Crystal  Space group  Functional  Result
rhombohedral ordered AlAs0.4Sb0.6  R-3m  PET-OMAD-S (machine-learned potential)  volume per atom 20.9 Å³/atom
tetragonal IrNi6Au  P4/mmm  SOGGA  DOS within ~0.2 eV of E_F 1.670 states/eV per atom; near-E_F spin polarization -26.05 %; max. atomic spin moment m_s 0.536 μ_B